Calculated properties

At the r2SCAN level, dicobalt arsenide (Co₂As) in Fm3̄m shows a states at the Fermi level of 0.51 per eV per atom.